Simulation summary

Task: estimate the DFT-r2SCAN result for a neutral Mg vacancy in Mg2NiIn8 (space group P4/mmm) (33-atom cell, from the pure elements).
Answer: formation energy 0.16 eV

Q: What does DFT-r2SCAN give for a neutral Pd vacancy (site 5 of 5) in ZrPd14Au (space group P4/mmm) (32-atom cell, from the pure elements)?
A: The formation energy is 1.38 eV.

Task: estimate the DFT (LDA) result for a neutral S interstitial in W2VReS8 (space group Pmm2) (24-atom cell, from the pure elements) (remark: doubtful: it includes the strain energy of another functional's geometry).
Answer: formation energy 1.79 eV

Task: estimate the DFT-r2SCAN result for a neutral Al-on-In antisite in Al₂InBN₄ (space group P-42m) (32-site supercell, all Δμ = 0 relative to the elemental phases).
Answer: formation energy -3.85 eV

Q: What does DFT-r2SCAN give for a neutral As vacancy (site 1 of 6) in In2Al5As6Sb (space group Cm) (42-atom cell, from the pure elements)?
A: The formation energy is 4.53 eV.

Task: estimate the DFT-HSE06 result for a neutral Ag vacancy defect (site 1 of 4) in BiIn₂Ag₉ (space group P4/mmm) (24-site supercell, all Δμ = 0 relative to the elemental phases) (remark: doubtful: it includes the strain energy of another functional's geometry).
Answer: formation energy 0.62 eV

Q: What does PET-OMat-S (machine-learned potential) give for a neutral Ni vacancy defect (5-fold site) in GaNi₃Ca₂Ge₄ (space group P-4m2) (30-site supercell, all Δμ = 0 relative to the elemental phases)?
A: The formation energy is 1.01 eV.

Q: What does r²SCAN+SOC give for a neutral Mo-on-W antisite in ordered Ta₃W₀.₅Mo₀.₅ (space group I4/mmm) (32-site supercell, all Δμ = 0 relative to the elemental phases) (remark: doubtful: it includes the strain energy of another functional's geometry)?
A: The formation energy is -0.26 eV.

Task: estimate the PET-MAD-S 1.6 (machine-learned potential) result for a neutral H interstitial in Au4Al3 (space group I4/mmm) (35-atom cell, from the pure elements).
Answer: formation energy 0.89 eV

Q: What does rev-vdW-DF2 give for a neutral native Ba interstitial in Pd₉SrBa₂ (space group C2/m) (36-site supercell, all Δμ = 0 relative to the elemental phases) (remark: doubtful: it includes the strain energy of another functional's geometry)?
A: The formation energy is 2.76 eV.

Task: estimate the DFT-PBEsol result for a neutral As vacancy defect (site 3 of 3) in AuPd₃Ca₂As₄ (space group P-4m2) (40-site supercell, all Δμ = 0 relative to the elemental phases) (remark: doubtful: it relaxed to a cell whose proportions differ from the given one's by over 8%).
Answer: formation energy 2.10 eV

Q: What does DFT-r2SCAN give for a neutral Pt vacancy defect (site 4 of 4) in SnPt₉Mn₂ (space group P4/mmm) (24-site supercell, all Δμ = 0 relative to the elemental phases)?
A: The formation energy is 0.99 eV.

Q: What does DFT (LDA) give for a neutral Sb vacancy defect (next to 4 Al) in ordered Ga₀.₂Al₀.₈P₀.₄Sb₀.₆ (space group Imm2) (30-site supercell, all Δμ = 0 relative to the elemental phases) (remark: doubtful: it includes the strain energy of another functional's geometry)?
A: The formation energy is 3.40 eV.

Q: What does AM05 give for a neutral Ge-on-Sn antisite (site 2 of 3) in ordered Sn₀.₅Ge₀.₅Se (space group P3m1) (36-site supercell, all Δμ = 0 relative to the elemental phases) (remark: doubtful: it includes the strain energy of another functional's geometry)?
A: The formation energy is 0.47 eV.

Q: What does DFT-PBEsol give for a neutral Au vacancy defect (10-fold site) in AlAu₂ (space group Cmc2₁) (36-site supercell, μ_Al at the Al-rich limit)?
A: The formation energy is 0.42 eV.

Q: What does DFT-HSE06 give for a neutral Au vacancy defect in ordered Cs₀.₅K₁.₅AuSb (space group Pm) (32-site supercell, all Δμ = 0 relative to the elemental phases) (remark: doubtful: it includes the strain energy of another functional's geometry)?
A: The formation energy is 1.53 eV.

Task: estimate the DFT-PBEsol result for a neutral Fe vacancy defect (next to 8 Fe) in RhFe₇ (space group Im-3m) (32-site supercell, μ_Rh at the Rh-rich limit).
Answer: formation energy 2.35 eV

Task: estimate the DFT-r2SCAN result for a neutral Pt-on-Nb antisite in NiPtNb₂ (space group P4/mmm) (32-site supercell, all Δμ = 0 relative to the elemental phases).
Answer: formation energy -0.06 eV

Q: What does DFT-r2SCAN give for a neutral Sc vacancy defect in IrSc₆O₁₂ (space group R-3) (38-site supercell, all Δμ = 0 relative to the elemental phases) (remark: doubtful)?
A: The formation energy is 13.39 eV.

Q: What does DFT-r2SCAN give for a neutral Te vacancy (4-fold site) in RbTbCdTe3 (space group Cmcm) (36-atom cell, from the pure elements) (remark: not the ground state; doubtful: it includes the strain energy of another functional's geometry)?
A: The formation energy is 2.47 eV.

Task: estimate the DFT-PBEsol result for a neutral Sc vacancy defect (12-fold site) in AuPd₂Sc₅ (space group I4/mcm) (32-site supercell, all Δμ = 0 relative to the elemental phases).
Answer: formation energy 2.12 eV

Q: What does HSE06+D3(BJ) give for a neutral Te-on-Mo antisite (next to 1 S, 3 Se and 2 Te) in ordered MoS₀.₅Se₁.₂₅Te₀.₂₅ (space group Pm) (24-site supercell, all Δμ = 0 relative to the elemental phases) (remark: doubtful: it includes the strain energy of another functional's geometry)?
A: The formation energy is 4.91 eV.

Q: What does DFT-PBEsol give for a neutral Ba vacancy defect in MgBaGe (space group P2₁3) (24-site supercell, all Δμ = 0 relative to the elemental phases)?
A: The formation energy is 3.35 eV.

Task: estimate the MS0 result for a neutral Se vacancy defect (site 1 of 7) in ordered ZnS₀.₁₂₅Se₀.₈₇₅ (space group P3m1) (48-site supercell, all Δμ = 0 relative to the elemental phases) (remark: doubtful: it includes the strain energy of another functional's geometry).
Answer: formation energy 3.79 eV

Task: estimate the DFT-HSE06 result for a neutral O vacancy defect (site 2 of 4) in tavorite-type NiLiSO₄F (32-site supercell, all Δμ = 0 relative to the elemental phases).
Answer: formation energy 2.95 eV

Q: What does DFT-r2SCAN give for a neutral Mn vacancy in Mn2Au9Ag (space group P4/mmm) (24-atom cell, from the pure elements) (remark: not the ground state)?
A: The formation energy is 1.05 eV.

Q: What does DFT-r2SCAN give for a neutral Hf vacancy (site 3 of 3) in Hf5TaRu6 (space group Immm) (24-atom cell, from the pure elements)?
A: The formation energy is 3.36 eV.

Q: What does DFT (LDA) give for a neutral O vacancy defect (site 4 of 4) in ordered Ta₀.₅Nb₀.₅O₂ (space group I4₁) (24-site supercell, all Δμ = 0 relative to the elemental phases) (remark: doubtful: it includes the strain energy of another functional's geometry)?
A: The formation energy is 6.86 eV.

Q: What does rMS-RPBEl give for a neutral native Sn interstitial in SnZr₃Te₈ (space group P6₃mc) (24-site supercell, all Δμ = 0 relative to the elemental phases) (remark: doubtful: it includes the strain energy of another functional's geometry)?
A: The formation energy is -1.08 eV.

Task: estimate the rVV10 result for a neutral Pb vacancy defect (4-fold site) in ZnPbS₂ (space group P3m1) (32-site supercell, all Δμ = 0 relative to the elemental phases).
Answer: formation energy 2.20 eV

Task: estimate the MACE-MPA-0 (machine-learned potential) result for a neutral Mo vacancy (site 2 of 2) in Mo2V2S7Se (space group P3m1) (36-atom cell, from the pure elements) (remark: doubtful: it includes the strain energy of another functional's geometry).
Answer: formation energy 5.47 eV

Task: estimate the DFT-PBEsol result for a neutral O vacancy defect (3-fold site) in SiBi₃O₇ (space group P6₃) (44-site supercell, all Δμ = 0 relative to the elemental phases).
Answer: formation energy -0.12 eV